r²SCAN run on hexagonal AsBiHf4P2(11-20) slab (P-6m2), 7.5 Å slab finished: mean density of states in a window of roughly ±0.2 eV centred on EF = 0.544 states/eV per atom
HSE03 run on Co2Pt2NiAl (P4mm), (110) surface, 7.6 Å film finished: mean density of states in a window of roughly ±0.2 eV centred on EF = 0.374 states/eV per atom, maximum site-projected spin moment = 2.491 μB
r²SCAN run on orthorhombic Ni2Si2Y3(100) slab (Immm), 4.0 Å slab finished: mean density of states in a window of roughly ±0.2 eV centred on EF = 1.025 states/eV per atom
HSE run on hexagonal Ag3Mg(0001) slab (P63/mmc), 9.5 Å slab (remark: doubtful) finished: mean density of states in a window of roughly ±0.2 eV centred on EF = 0.288 states/eV per atom
mBEEF run on AgCuAl3 (I4mm) finished: mean density of states in a window of roughly ±0.2 eV centred on EF = 0.323 states/eV per atom
GGA-PBEsol run on RuRhAl2 (Fm-3m), (110) surface, 8.4 Å film finished: mean density of states in a window of roughly ±0.2 eV centred on EF = 0.557 states/eV per atom
GGA-PBEsol run on cubic AlRuTaV(110) slab (F-43m), 8.7 Å slab finished: mean density of states in a window of roughly ±0.2 eV centred on EF = 0.784 states/eV per atom, near-EF spin polarization = 31.83 %, maximum site-projected spin moment = 1.803 μB
SG4 run on orthorhombic Au2Zn3 (Fdd2) finished: mean density of states in a window of roughly ±0.2 eV centred on EF = 0.254 states/eV per atom
r²SCAN run on Cu2V, (101) slab, ~10 Å slab cut parallel to {331} of the cubic parent structure, with Ag occupying the outermost Cu sites finished: mean density of states in a window of roughly ±0.2 eV centred on EF = 0.775 states/eV per atom, near-EF spin polarization = -1.76 %, maximum site-projected spin moment = 1.402 μB
r²SCAN+rVV10 run on orthorhombic S4SnV(110) slab (Imma), 4.9 Å slab finished: mean density of states in a window of roughly ±0.2 eV centred on EF = 0.267 states/eV per atom, maximum site-projected spin moment = 0.507 μB
r²SCAN run on orthorhombic Hf2Zn3(001) slab (Cmcm), 4.2 Å slab finished: mean density of states in a window of roughly ±0.2 eV centred on EF = 1.190 states/eV per atom
r²SCAN run on Ag3Pt2, (110) slab, ≈9-Å-thick layer, film plane {210} in the underlying cubic frame finished: mean density of states in a window of roughly ±0.2 eV centred on EF = 0.534 states/eV per atom
r²SCAN run on rhombohedral BaGe2Ni(11-20) slab (R-3m), 14.2 Å slab (remark: doubtful) finished: mean density of states in a window of roughly ±0.2 eV centred on EF = 0.599 states/eV per atom
LDA run on monoclinic S2SnTe2Zr (Pm) finished: mean density of states in a window of roughly ±0.2 eV centred on EF = 0.277 states/eV per atom
BLYP run on MgAg2TeSe4 (Imma), (110) surface, 8.3 Å film finished: mean density of states in a window of roughly ±0.2 eV centred on EF = 0.327 states/eV per atom
r²SCAN+D3(BJ) run on orthorhombic HfOTi2(100) slab (Cmmm), 9.2 Å slab finished: mean density of states in a window of roughly ±0.2 eV centred on EF = 0.765 states/eV per atom
GGA-PBEsol run on cubic Mn2SbTi(110) slab (Fm-3m), 8.5 Å slab (remark: doubtful) finished: mean density of states in a window of roughly ±0.2 eV centred on EF = 0.809 states/eV per atom, near-EF spin polarization = -40.91 %, maximum site-projected spin moment = 2.175 μB
HSE run on Y6BiSe5 (C2/m), (010) surface, 6.1 Å film finished: mean density of states in a window of roughly ±0.2 eV centred on EF = 0.571 states/eV per atom
r²SCAN+SOC run on LaPb (I41/amd), (001) surface, 22.1 Å film finished: mean density of states in a window of roughly ±0.2 eV centred on EF = 0.538 states/eV per atom
GGA-PBEsol run on tetragonal LuPb2(101) slab (I4/mmm), 14.5 Å slab finished: mean density of states in a window of roughly ±0.2 eV centred on EF = 0.803 states/eV per atom
r²SCAN run on PtPd2Al (I4/mcm), (101) surface, 6.7 Å film finished: mean density of states in a window of roughly ±0.2 eV centred on EF = 0.599 states/eV per atom
MS-PBEl run on orthorhombic Pt3W (Pmmn) finished: mean density of states in a window of roughly ±0.2 eV centred on EF = 0.604 states/eV per atom
LDA run on orthorhombic B4V3(010) slab (Immm), 7.5 Å slab finished: mean density of states in a window of roughly ±0.2 eV centred on EF = 0.714 states/eV per atom
LDA run on hexagonal Ga3GePd2Y3(10-10) slab (P-62m), 6.4 Å slab finished: mean density of states in a window of roughly ±0.2 eV centred on EF = 0.658 states/eV per atom
HSE run on tetragonal Pt4Ru5(001) slab (I4/mmm), 3.8 Å slab finished: mean density of states in a window of roughly ±0.2 eV centred on EF = 0.874 states/eV per atom
r²SCAN+SOC run on tetragonal MoPt5V4(110) slab (P4/mmm), 7.6 Å slab finished: mean density of states in a window of roughly ±0.2 eV centred on EF = 1.087 states/eV per atom
r²SCAN run on In5Sn6 (C2/m), (110) surface, 5.4 Å film finished: mean density of states in a window of roughly ±0.2 eV centred on EF = 0.390 states/eV per atom
r²SCAN+SOC run on orthorhombic AlMg2Pd5(100) slab (Pbam), 5.4 Å slab finished: mean density of states in a window of roughly ±0.2 eV centred on EF = 0.357 states/eV per atom
HSE run on hexagonal C2SeTeZr4(11-20) slab (P-6m2), 5.2 Å slab finished: mean density of states in a window of roughly ±0.2 eV centred on EF = 0.308 states/eV per atom
GGA-PBEsol run on InMgPt, (100) slab, about 14 Å thick, with tin in place of the outermost indium finished: mean density of states in a window of roughly ±0.2 eV centred on EF = 0.401 states/eV per atom
r²SCAN run on tetragonal Au2EuGe2(100) slab (I4/mmm), 8.8 Å slab (remark: doubtful) finished: mean density of states in a window of roughly ±0.2 eV centred on EF = 0.839 states/eV per atom
HSE run on orthorhombic AuY (Cmcm) finished: mean density of states in a window of roughly ±0.2 eV centred on EF = 0.647 states/eV per atom, ⟨vF⟩ = 4.229 10⁵ m/s